Calculated properties

MnSn2 in I4/mcm by PBEsol+DMFT at 600 K with a fixed double counting, paramagnetic => gap in the paramagnetic DMFT spectral function 0.0 eV, largest DMFT instantaneous local moment m_inst along the spin quantisation axis 3.22 μ_B, largest persistent on-site moment along one axis in the paramagnetic DMFT solution 2.90 μ_B
Y4Ga2O9 in P21/c by DFT (r2SCAN) => incompressibility 135 GPa
IrAu8 in I4/mmm by DFT (r2SCAN) => net spin moment 0.00 μ_B/atom
Ti4WC4 in I4/m by DFT-PBEsol => net spin moment 0.00 μ_B/atom
ScInSe2 in R-3m by hybrid DFT (HSE06) => calculated minimum direct band gap 1.45 eV
stillwellite-type BaBAsO5 by diffusion Monte Carlo on cohesion (with LDA's fixed nodes, against r²SCAN) => ΔE_coh (DMC − DFT) -0.02 eV atom⁻¹
Ca2Zn(PO4)2·2H2O in P-1, (100) surface by r²SCAN+rVV10 => surface formation energy 0.76 J/m2
CuMg2AlSe4 in I-42m by DFT (r2SCAN) => net spin moment 0.00 μ_B/atom